Simulation summary

Compound & Symmetry & Functional & Theoretical bandgap energy [eV] \\
\hline
NbS & I41md & r2SCAN & 0.00 \\